Calculated properties

formula  method  remark  thermochemical threshold at 0 K [eV]
SnClBr$_{2}$ + Cl⁻ channel of DEA to gaseous SnCl$_{2}$Br$_{2}$  CCSD(T)//ωB97X-D3(BJ)  not checked against measurements  0.01